Computed values

According to DFT-r2SCAN, trigonal Au₂Pd₂Mo in P3̄m1 has a cell length a of 2.805 Å and a c of 11.81 Å.
According to DFT-r2SCAN, Sb_S in monoclinic FeSeS in P2₁/c (sublattice concentration 1/8) has a cell length a of 5.860 Å, a unit cell dimension b of 5.661 Å, a c of 5.852 Å, an average bond length at the dopant site (4 nearest neighbors) of 2.439 Å and a relative change in mean atomic volume of 3.550 %.
At the DFT-r2SCAN level, Sc substituting for Zr in ZrMn4In in F-43m (1 in 4) shows a cell length a of 7.480 Å, an average bond length at the dopant site (16 nearest neighbors) of 3.146 Å and a relative change in mean atomic volume of 0.377 %.
At the DFT-PBEsol level, monoclinic Cd₅MgSeTe₅ in Pm shows a cell length a of 7.842 Å, a unit cell dimension b of 4.544 Å and a c of 11.08 Å.
According to DFT-HSE06, Ti_Ba (9-fold site) in orthorhombic BaSi₂ (sublattice concentration 1/8) has a cell length a of 8.763 Å, a unit cell dimension b of 6.584 Å, a c of 11.46 Å, an average bond length at the dopant site (9 nearest neighbors) of 3.252 Å and a relative change in mean atomic volume of -5.644 %.
According to r2SCAN+rVV10, In_Ge (site 1 of 5) in monoclinic Sn₂Ge₆Se₇Te in Cm (sublattice concentration 1/12) has a cell length a of 9.332 Å, a unit cell dimension b of 7.791 Å, a c of 12.09 Å, an average bond length at the dopant site (3 nearest neighbors) of 2.764 Å and a relative change in mean atomic volume of 0.368 %.
At the DFT-PBEsol level, a (010) film of Nb3WMo2 (about 8 Å thick ({100} on the underlying tetragonal axes)) shows a cell length a of 6.390 Å, a unit cell dimension b of 10.15 Å, a ⟨d_NN⟩ of 2.602 Å and a geometric thickness (center to center of the outermost atoms) of 6.394 Å.
At the DFT-r2SCAN level, La3Cu2Al3 in P21/m shows a cell length a of 4.662 Å, a unit cell dimension b of 15.19 Å and a c of 5.696 Å.
According to r2SCAN+rVV10, trigonal WNbTe₄ in P3̄m1 has a cell length a of 3.610 Å and a c of 28.19 Å.
According to DFT-r2SCAN, tetragonal Cu₃Ag in P4/mmm has a cell length a of 2.745 Å, a c of 13.73 Å, a ρ_calc of 9.578 g cm⁻³, a ⟨d_NN⟩ of 2.564 Å and a shortest interatomic distance of 2.473 Å.
According to DFT-PBEsol, W_Mo (next to 3 Co, 6 Mo and 3 Ru) in trigonal CoRu₅Mo in P3m1 (W doping level: 16.7%) has a cell length a of 2.690 Å, a c of 29.56 Å, an average bond length at the dopant site (12 nearest neighbors) of 2.669 Å and a relative change in mean atomic volume of 0.098 %.
According to DFT-r2SCAN, Ti_Zr (next to 5 Rh and 3 Ru) in trigonal Rh₂RuZr₃ in P3̄m1 (sublattice concentration 1/18) has a cell length a of 4.618 Å, a c of 5.648 Å, an average bond length at the dopant site (8 nearest neighbors) of 2.765 Å and a relative change in mean atomic volume of -0.881 %.